Simulation summary

At the HSE06-D3(BJ)//r2SCAN+rVV10 level, the reaction BuSH → SBu* + H* (by S-H scission; BuSH = butanethiol) on a-HfO₂ with 6.7 F/nm² (1.19 nm² surface unit cell) (remark: not checked against measurements; one patch of a glass that a learned potential made; the slab has a lower form) shows a reaction energy before product desorption, relative to the separated reactants of -0.80 eV. At the ωB97M-V//r2SCAN+rVV10 level, SiH₄ on bare wurtzite-structured ZnO(10-10) (molecular adsorption, coverage 0.75 nm⁻²) (remark: not checked against measurements; at best metastable, as a reacted form is lower in r2SCAN+rVV10) shows an adsorption energy (negative if bound) of -0.50 eV.